Calculated properties

Within PET-OMat-S (machine-learned potential), monoclinic MoNiGeSi (P2_1/m) is found to have a cell volume per atom of 14 Å³ per atom.

tetragonal Sr2AlNbO6 (strontium aluminum niobate) (P4/mmm) was studied in r2SCAN meta-GGA, where its cell volume per atom equals 12 Å³ per atom.

orthorhombic CoNi3Si8 (Pmmm) was studied in RPBE, where its cell volume per atom equals 14 Å³ per atom.

Within SevenNet-0 (machine-learned potential), monoclinic CdAl2Se2Te2 (C2) (+3% biaxial strain in the (001) plane) is found to have a cell volume per atom of 31 Å³ per atom.